Computed values

unsupported (101) nanosheet comprising 8 cationic layers of orthorhombic Pca21-Hf₀.₅Zr₀.₅O₂, [001] polar axis, Hf and Zr on alternating atomic planes, H₂O adsorbed on both surfaces at 4 per 37 Å² each; r2SCAN+rVV10 (remark: not checked against measurements; it may have no barrier to the lower form; some molecules are loosely bound and turn easily; sensitive to the arrangement of H; only metastable; the k-mesh can miss a band edge); electron affinity (from the bulk band edge, polarization's positive face): -0.09 eV; electron affinity (from the bulk band edge, polarization's negative face): 2.15 eV
unsupported (001) nanosheet comprising 6 cationic layers of t-ZrO₂ (P42/nmc), indices based on a 3.6 × 3.6 × 5.2 Å unit cell, +1.5% in-plane biaxial strain, no adsorbates; one-shot HSE06 on r2SCAN+rVV10 orbitals and geometries (remark: not checked against measurements; it may have no barrier to the lower form; only metastable; the k-mesh can miss a band edge); electron affinity (from the bulk band edge, mean of both faces): 3.09 eV
a free-standing (112) film of 3 cation layers cut from anatase (I41/amd) TiO2, bare; one-shot HSE06 on r2SCAN+rVV10 orbitals and geometries (remark: not checked against measurements; one-shot gaps come out too wide in this compound; the k-mesh can miss a band edge); electron affinity (from the bulk band edge, mean of both faces): 4.83 eV
unsupported (101) nanosheet comprising 8 cationic layers of orthorhombic Pca21-HfO₂, polar axis along c, 4 H₂O adsorbed on each surface per 36 Å² cell; r2SCAN+rVV10 (remark: not checked against measurements; it may have no barrier to the lower form; some molecules are loosely bound and turn easily; sensitive to the arrangement of H; only metastable; the k-mesh can miss a band edge); electron affinity (from the bulk band edge, polarization's positive face): 0.56 eV; electron affinity (from the bulk band edge, polarization's negative face): 2.81 eV
free-standing (110) film of 7 cation layers cut from zinc blende (F-43m) ZnO, indices defined for lattice constants 4.5, 4.5, 4.5 Å, nothing adsorbed; r2SCAN+rVV10 (remark: not checked against measurements; the k-mesh can miss a band edge); electron affinity (from the bulk band edge, mean of both faces): 5.15 eV
β-Ga₂O₃(100) slab in vacuum (6 cation layers, bulk space group C2/m), bare slab, lateral cell dimensions optimized, areas based on the original cut, indices in the 12.2 × 3.0 × 5.8 Å basis; r2SCAN+rVV10 (remark: not checked against measurements; the k-mesh can miss a band edge); electron affinity (from the bulk band edge, mean of both faces): 4.42 eV
freestanding SnO₂ thin film with (100) surfaces and 4 cation layers derived from the orthorhombic α-PbO₂-type structure (Pbcn), indices defined for lattice constants 4.7, 5.7, 5.2 Å, nothing adsorbed; one-shot HSE06 on r2SCAN+rVV10 orbitals and geometries (remark: not checked against measurements; a one-shot gap may be too wide; the k-mesh can miss a band edge); electron affinity (from the bulk band edge, mean of both faces): 6.63 eV
a free-standing (11-20) film of 10 cation layers cut from wurtzite (P63mc) AlN, with 3 HF taken up on each face per 27 Å² cell; r2SCAN+rVV10 (remark: not checked against measurements; sensitive to the arrangement of H; the k-mesh can miss a band edge); electron affinity (from the bulk band edge, mean of both faces): 2.21 eV
free-standing (100) film of 2 cation layers cut from body-centred tetragonal (P42/mnm) GaN, indices defined for lattice constants 5.5, 5.5, 3.2 Å, nothing adsorbed; r2SCAN+rVV10 (remark: not checked against measurements; the k-mesh can miss a band edge); electron affinity (from the bulk band edge, mean of both faces): 3.42 eV
a free-standing (100) film of 8 cation layers cut from rock salt (Fm-3m) MgO, 2×2 cell, with 2 NH3 taken up on each face per 35 Å² cell; r2SCAN+rVV10 (remark: not checked against measurements; sensitive to the arrangement of H; the k-mesh can miss a band edge); electron affinity (from the bulk band edge, mean of both faces): -2.19 eV
substrate-free film with 3 layers of cations cut parallel to (001) from a theta-phase Al₂O₃ crystal (C2/m), indices defined for lattice constants 11.8, 2.9, 5.6 Å, nothing adsorbed; one-shot HSE06 on r2SCAN+rVV10 orbitals and geometries (remark: not checked against measurements; the k-mesh can miss a band edge); electron affinity (from the bulk band edge, face with the higher vacuum level): 2.64 eV; electron affinity (from the bulk band edge, face with the lower vacuum level): 1.99 eV